Calculated properties

When monoclinic WHfO4 (Pc, no. 7) is calculated with MACE-MPA-0 (machine-learned potential), the V/N is 11.7 A^3/atom.
When hexagonal ordered Sc0.5Al0.5N (P-6m2, no. 187) is calculated with PET-MAD-S 1.6 (machine-learned potential), the V/N is 11.7 A^3/atom.